{"compound": "La2Tc3O9", "space_group": "C2/c, No. 15", "method": "HSE", "volume [Å³/atom]": 12.9}
{"compound": "(211) CuAl2-type Cr2B surface", "system": "non-spin-polarized", "method": "r²SCAN", "E_surf [J/m2]": 3.63}
{"compound": "Nb6MnPd", "space_group": "Pm-3, No. 200", "method": "r²SCAN", "maximum atomic magnetic moment μ_max [Bohr magnetons]": 3.28, "μ_0M_s [T]": 0.00, "abs(P(EF)) [%]": 0.00, "ferromagnetic stabilization energy relative to the lowest competing magnetic order [meV per magnetic atom]": -47}
{"compound": "Pd2Te3", "space_group": "P63/mmc, No. 194", "system": "non-spin-polarized", "method": "r²SCAN+rVV10", "heat of formation [eV/atom]": -0.34}
{"compound": "MgTi3O4", "space_group": "C2/m, No. 12", "method": "r²SCAN+U", "density [g/cc]": 4.51, "decomposition energy (negative if stable) [meV atom⁻¹]": 60, "N(EF) [per eV per atom]": 0.09}
{"compound": "ScMoSbO6", "space_group": "Pbca, No. 61", "method": "r²SCAN+rVV10", "heat of formation [eV/atom]": -2.43}
{"compound": "LiMgTi3VN6", "space_group": "C2, No. 5", "method": "r²SCAN", "density [g/cc]": 4.61, "decomposition energy (negative if stable) [meV atom⁻¹]": 25, "cohesive energy of the solid [eV/atom]": 5.76, "N(EF) [per eV per atom]": 0.18}
{"compound": "Th10Hf5TiO32", "space_group": "P2, No. 3", "method": "HSE", "calculated band gap [eV]": 5.14}
{"compound": "BaSO4", "space_group": "P4/nmm, No. 129", "method": "HSE", "calculated minimum vertical gap between the valence and conduction bands [eV]": 6.51}
{"compound": "epsilon-TiO", "system": "non-spin-polarized", "method": "r²SCAN+U", "bulk elastic modulus [GPa]": 227}
{"compound": "BaCa2O3", "space_group": "P1", "method": "r²SCAN", "calculated minimum vertical gap between the valence and conduction bands [eV]": 2.34}
{"compound": "Ba2MoTcO6", "space_group": "P4/mmm", "system": "double counting: following, bands: r2scan, kelvin: 600", "method": "r²SCAN+DMFT at 600 K, paramagnetic", "Eg (DMFT, paramagnetic) [eV]": 0.0, "long-time local moment from DMFT [Bohr magnetons]": 1.99, "equal-time local moment from DMFT [Bohr magnetons]": 2.44}